gaseous As(SiH3)⁻, doublet, anion of: (silyl)arsenic; ωB97X-D3(BJ); As–Si interatomic distance 2.280 Å